Simulation summary

Crystal  Symmetry  System  Theory  Remark  Result
amorphous In-Ga-Zn oxide (In:Ga:Zn = 10:1:1)  -  In atom (bonded to 6 O at 2.14 to 2.25 Å), defect-free, quenched sample 4  r2SCAN  such values missed their lab check, which had only other elements; a learned potential made the glass  quadrupole coupling C_Q of ¹¹⁵In 145 MHz; field-gradient asymmetry η 0.40
2H-aluminum nitride  -  antisite Al on the N sublattice (Al_N), charge -1, spin 1/2, about Cs symmetry, nucleus: N with 4 Al at 1.84 to 1.90 Å, 3.21 Å from the atom with the most spin, mean of 2 alike  HSE06  -  net p spin on the atom (in its PAW sphere) 0.007 electrons
180° domain wall of (010) orientation in Hf0.5Zr0.5O2 in its polar orthorhombic Pca2_1 structure  -  with the tetragonal pattern kept and the polar layers in register, cations ordered in planes that alternate along c  LDA on r²SCAN+rVV10 geometries  not checked against measurements  wall energy 397.3 mJ/m²; barrier for the whole wall to move one step (with oxygen crossing the cation plane) 523.8 mJ/m²
bare Si(100) p(2×2) surface with tilted dimers  -  Si atom (in C3H9Si; bonded to 3 C, and to Si of the surface) of reacted SiMe3(OH) (split into C3H9Si (on Si) and OH (on Si)), adsorption density 0.85 nm⁻²  r²SCAN ΔSCF on r²SCAN+rVV10 geometries  its lab check passed, but had no case like this; other products may be lower  core-level Si 2p3/2 binding energy (from the vacuum level of the adsorbate-free surface, calibrated to one measured line) 104.83 eV; core-level Si 2p3/2 binding-energy shift (relative to the substrate's own line) 0.58 eV; initial-state part of the Si 2p3/2 shift (relative to the substrate's own line) -0.50 eV; final-state (screening) part of the Si 2p3/2 shift (relative to the substrate's own line) 1.08 eV
Fe + Co system (two neutral atoms in free space)  -  lowest-energy state found, zero impact parameter, as a function of c.m. collision energy  scalar-relativistic CCSD(T)  not checked against measurements; less sure, as one determinant describes the pair poorly  distance of closest approach (at 1 eV) 1.661 Å; distance of closest approach (at 3 eV) 1.539 Å; distance of closest approach (at 300 eV) 0.708 Å
amorphous ternary oxide containing indium and zinc in a mole ratio of 1 to 1  -  Zn atom (neighbours O at 1.90, 1.94 and 2.00 Å; H at 1.69 Å; nearest metal Zn at 2.88 Å; 1.69 Å from the defect) at an O vacancy holding one H (charge +1; as H on metal; the missing O was bonded to 3 In and 1 Zn; nearest metals Zn at 1.9 Å, In at 2.2 Å, In at 2.6 Å, In at 2.7 Å and Zn at 2.7 Å)  HSE06 ΔSCF on r²SCAN geometries  not checked against measurements; a learned potential made the glass; without the cell's charged background, about 0.2 eV higher per unit of positive charge  core-level Zn 2p binding-energy shift (relative to its element's mean in the defect-free film) 0.28 eV
dissociation of an isolated Sr(allyl) molecule into atomic strontium and an allyl radical  -  -  PBE0-D3(BJ)//ωB97X-D3(BJ)  not checked against measurements  bond dissociation energy at 0 K 1.63 eV
amorphous Ga2O3  -  Ga atom (neighbours O at 1.89, 1.89, 1.90, 1.95 and 2.14 Å; nearest metal Ga at 2.87 Å; 4.27 Å from the defect) at an O vacancy holding one H (charge 0; as H on metal; the missing O was bonded to 3 Ga; nearest metals Ga at 1.6 Å, Ga at 1.8 Å, Ga at 2.0 Å, Ga at 3.2 Å and Ga at 3.4 Å)  LAK on r²SCAN geometries  a learned potential made the glass; this form is never the stable one in HSE06  net s spin on the atom (in its PAW sphere) 0.004 electrons; net p spin on the atom (in its PAW sphere) 0.004 electrons; net d spin on the atom (in its PAW sphere) 0.001 electrons
I in place of one Al atom 5.5 Å below the Al-terminated γ-TiAl(110) surface  -  indices of the four-atom cell  r²SCAN+rVV10 on rescaled rev-vdW-DF2 geometries  the same calculation in rev-vdW-DF2 missed its lab check on pure metals; the slab may have a lower magnetic state  substitution energy (I taken from gaseous HI minus ½ H2, Al returned to solid Al) 2.47 eV
bare (111) face of copper  -  reaction Hf(NEtMe)4 → C12H31HfN4* + H* (by C-H scission; Hf(NEtMe)4 = tetrakis(ethylmethylamido)hafnium) at a full inhibitor layer of acetylacetone (enol) (bound by Hacac → C5H7O2* + ½ H2; 2.7 per nm²), surface cell area 1.48 nm²  optB88-vdW//r²SCAN+rVV10  not checked against measurements; a product has no bond to the surface, and might desorb; the inhibitors move aside, over an unknown barrier  reaction energy (from the separated reactants to the adsorbed products) -0.06 eV
amorphous InGaZnO_x (In/Ga/Zn molar ratio 3/2/1)  -  Ga atom (bonded to 6 O; 2.44 Å from the defect) at interstitial H (charge +1; as a hydroxyl; nearest metals Ga at 2.4 Å, In at 2.6 Å, Zn at 2.6 Å, Ga at 2.8 Å and In at 3.1 Å)  r2SCAN  such values missed their lab check; a learned potential made the glass  quadrupole coupling C_Q of ⁷¹Ga 6.4 MHz; field-gradient asymmetry η 0.39
t-ZrO2 (101) slab in vacuum (P42/nmc, 8 cation layers)  -  indexed with a = 3.6 Å, b = 3.6 Å, c = 5.2 Å, 4 × (O → 2 F) per 45 Å² surface cell on each side  r²SCAN+rVV10  not checked against measurements; it may have no barrier to the lower form; only metastable  spacing between cation layers 1 and 2 (counted from the face with the higher vacuum level) 3.091 Å; spacing between cation layers 2 and 3 (counted from the face with the higher vacuum level) 2.981 Å; spacing between cation layers 3 and 4 (counted from the face with the higher vacuum level) 2.963 Å; spacing between cation layers 4 and 5 (counted from the face with the higher vacuum level) 2.961 Å; spacing between cation layers 5 and 6 (counted from the face with the higher vacuum level) 2.973 Å; spacing between cation layers 6 and 7 (counted from the face with the higher vacuum level) 2.987 Å
the gas-phase reaction Al(iPr)3 → AlH(iPr)2 + propene  -  -  r²SCAN-D4//PBE0-D3(BJ)  not checked against measurements  reaction enthalpy at 298 K 103.0 kJ/mol
gas-phase reaction [Mg(acac)2]2 → 2 Mg(acac)2  -  acac: acetylacetonato  ωB97M-V//PBE0-D3(BJ)  not checked against measurements  dissociation enthalpy at 298 K 127.5 kJ/mol; Gibbs energy of reaction at 298 K and 1 bar 69 kJ/mol; Gibbs energy of reaction at 500 K and 1 bar 28 kJ/mol; Gibbs energy of reaction at 700 K and 1 bar -12 kJ/mol
monoclinic (P21/c) Hf0.5Zr0.5O2 with Sc on 6.25% of the cation sites and Ta on 6.25% of the cation sites  -  stress-free, one quasi-random Hf14Zr14Sc2Ta2O64 cell  LDA  not checked against measurements  mean optical permittivity 5.20
amorphous ternary oxide containing gallium and zinc in a mole ratio of 1 to 2  -  O atom (neighbours Ga at 1.81 Å (which has 3 O), Ga at 1.86 Å (4 O), Zn at 2.18 Å (5 O); 3.13 Å from the defect) at an O vacancy holding one H (charge 0; as H on metal; the missing O was bonded to 2 Ga and 1 Zn; nearest metals Zn at 1.6 Å, Ga at 1.8 Å, Zn at 3.0 Å, Ga at 3.0 Å and Zn at 3.4 Å)  HSE06 on r²SCAN geometries  not checked against measurements; a learned potential made the glass; this form is never the stable one in HSE06  isotropic ¹⁷O hyperfine coupling -19.4 MHz; principal ¹⁷O hyperfine value (smallest in size) -5.4 MHz; principal ¹⁷O hyperfine value (middle in size) -6.0 MHz; principal ¹⁷O hyperfine value (largest in size) -46.8 MHz
gas-phase dissociative electron attachment e⁻ + WF5(OiPr) → WF5 + OiPr⁻  -  -  PBE0-D3(BJ)//ωB97X-D3(BJ)  not checked against measurements  thermochemical threshold energy at 0 K 2.31 eV
D513 Cu2Al3(11-20) with one adsorbed O atom per cell  -  surface cell area 142 Å²  r2SCAN  -  mean Al-O bond length between added atoms and the substrate 1.76 Å; mean Cu-O bond length between added atoms and the substrate 2.21 Å
thermal ALD of Ir on Ir(211) using Ir(CH2CHCH2)(CO)3 and CH3OH  -  doses: 10 Pa for 2 s then 100 Pa for 10 s, with 5 s purges  a mean-field microkinetic model on r²SCAN+rVV10//rev-vdW-DF2 (worse than guessing on published processes)  this model missed its lab check; every site acts as a step edge in the model; the precursor already loosens a ligand as it lands; the model has no sink for the precursor's carbon, so any that stays limits growth; no growth of Ir, with solid C favoured; that may be false, as this functional puts deposition too far uphill; a gap in growth may be false, as a full layer can jam in the model  net Ir growth per cycle (200 °C) 0.013 atoms/nm²
beta-silicon nitride  -  As substitutional on N (As_N), N site with Si coordination number 3 and average bond distance 1.74 Å, supercell moment 1 μB for charge +1, 0 μB for charge 0, metastable atomic arrangement for charge +1  HISS  one charge is never the lowest (negative U); such values missed their lab check  vertical emission energy if radiative (electron capture at charge +1) 3.81 eV; vertical photoionization energy (electron release from charge 0) 6.42 eV; vertical emission energy if radiative (hole capture at charge 0) 0.20 eV; vertical photoionization energy (hole release from charge +1) 2.82 eV
non-crystalline SiO2 with 4.1 surface OH groups per square nanometer  -  bis(tert-butylimido)bis(dimethylamido)molybdenum adsorbed, surface cell area 1.45 nm²  transition-state theory on rev-vdW-DF2//r²SCAN+rVV10  not checked against measurements; one patch of a glass that a learned potential made; the slab has a lower form  Arrhenius activation energy of molecular desorption (250 °C) 1.15 eV; log10 of the rate constant of molecular desorption in s⁻¹ (150 °C) 7.5; log10 of the rate constant of molecular desorption in s⁻¹ (250 °C) 10.1; log10 of the rate constant of molecular desorption in s⁻¹ (350 °C) 11.9; log10 of the rate constant of molecular desorption in s⁻¹ (450 °C) 13.1
amorphous InGaZnO_x (In/Ga/Zn molar ratio 2/2/1)  -  Ga atom (bonded to 4 O at 1.84 to 1.91 Å), defect-free quenched configuration #2  r2SCAN  such values missed their lab check; a learned potential made the glass  quadrupole coupling C_Q of ⁷¹Ga 15.8 MHz; field-gradient asymmetry η 0.67
amorphous InGaZnO4 (cooled at 3 K/ps)  -  O atom (bonded to 2 In and 1 Zn at 1.95 to 2.10 Å), defect-free, quenched sample 8  HSE06 on r²SCAN geometries  such values missed their lab check; a learned potential made the glass; the sign means little, as η is near 1  quadrupole coupling C_Q of ¹⁷O 3.22 MHz
loss of OH from Hf(OH)4 to give Hf(OH)3 in the gas phase  -  -  r²SCAN-D4//ωB97X-D3(BJ)  not checked against measurements  bond dissociation energy at 0 K 5.50 eV
amorphous InGaZnO_x (In/Ga/Zn molar ratio 2/1/1)  -  O atom (bonded to 1 In and 3 Zn at 1.88 to 2.30 Å), defect-free quenched configuration #6  r2SCAN  such values missed their lab check; a learned potential made the glass  quadrupole coupling C_Q of ¹⁷O -1.59 MHz; field-gradient asymmetry η 0.82
Rh vacancy on the Al-terminated (111) surface of CsCl-type RhAl  -  unreconstructed surface, lowest-energy termination  r2SCAN  this method missed its lab check on pure metals' adatoms; this ideal face wouldn't be stable in equilibrium  migration barrier 2.44 eV; activation energy of diffusion, formation plus migration (stoichiometric crystal at 300 °C) 2.91 eV
bare TiN(100)  -  ordered monolayer of the carboxylic acid C7H6O2 (R-COOH → RCOO* + ½ H2, R = phenyl), 3.74 molecules per nm², 1 per cell  optB88-vdW on rev-vdW-DF2 geometries  not checked against measurements; noisy by about 0.05 eV  work function of the uncoated surface 3.20 eV
elementary step MoCl4* + H* → MoCl3* + HCl* on Mo(321)  -  -  RPBE//rev-vdW-DF2  probably too high; only an estimate, as no saddle converged; a reactant or product has no intact minimum  activation barrier from the separately adsorbed reactants 2.74 eV
V on Ti's site in amorphous TiN  -  mean over sites  r2SCAN  a learned potential made the glass  Bader charge of V 1.40 e; Bader volume of V 10.2 Å³; magnetic moment of V 0.8 μB; distance from V to its nearest atom 1.95 Å
Ta  Im-3m  in shear on (123) along [11-1], other stresses relaxed  r2SCAN  -  lowest phonon frequency (over a small supercell's wavevectors without the translations, negative if imaginary, at 8.8% shear strain) 1.35 THz
anatase (titanium dioxide)  -  Al substitutional on Ti adjacent to an O vacancy (Al_Ti–V_O), ground-state configuration in each charge state  HSE06  an unsure charge correction; the supercell may bias an open shell's anisotropy; not checked against measurements  change in formation energy at a hydrostatic volume change of +1.5% (charge +2, Fermi level at the valence band top) -145 meV; change in formation energy at +2% biaxial strain in the (001) plane (charge +2, Fermi level at the valence band top) -150 meV; change in formation energy at +1% strain under uniaxial stress along [100] in the most favourable orientation (charge +2, Fermi level at the valence band top) -98 meV
bare (0001) face of ruthenium  -  reaction tBuCOOH → C5H9O2* + H* (by C-H scission; tBuCOOH = pivalic acid), surface cell area 1.01 nm²  RPBE//r²SCAN+rVV10  r2SCAN+rVV10 missed its lab check on barriers  activation barrier (from the adsorbed state) 1.53 eV; transition-state energy (relative to the separated reactants) 1.39 eV